{"compound": "Mg2CdS2Se", "space_group": "Cmc21", "system": "(010) surface, 3.6 Å film", "method": "MS0", "EA [eV]": 2.8}
{"compound": "Nb2RhAu2", "space_group": "Immm", "system": "(001) surface, 14.3 Å film", "method": "r2SCAN meta-GGA", "γ_surf [J/m2]": 1.7}
{"compound": "tetragonal Pt₃Al", "space_group": "P4/mbm", "system": "substitutional Mg on the Al site, 1/8 substitution", "method": "GGA-PBEsol", "substitutional energy [eV]": 0.7}
{"compound": "Sc2InAlN4", "space_group": "R3m", "system": "O substituting for N (next to 3 Al and 3 In), 1 in 16", "method": "r2SCAN meta-GGA", "lattice parameter a [Å]": 3.133, "unit-cell edge length c [Å]": 30.81, "avg. dopant–NN distance (6 neighbors) [Å]": 2.275, "lattice volume change on a per-atom basis [%]": -0.061}